Computed values

crystal  symmetry  case  theory  remark  result
Cu13Ni2  P-1  neutral interstitial C atom (C_{i}), 30-atom cell, Cu-rich growth conditions  DFT (LDA)  doubtful: it includes the strain energy of another functional's geometry  ΔEf 1.86 eV
GaBa4  I4/m  neutral interstitial H atom (H_{i}), 25-atom cell, Ga-rich growth conditions  DFT (r2SCAN)  -  ΔEf -0.73 eV
BiBa4P  P4/mmm  neutral Ba vacancy (V_{Ba}), 24-atom supercell, referenced to the pure elements  WC  doubtful: it includes the strain energy of another functional's geometry  ΔEf -0.37 eV
In3AgTi12  P4/mmm  Cd dopant on an In site (Cd_{In}) (site 2 of 2), site fraction 1/6  DFT-PBEsol  -  substitutional energy 0.66 eV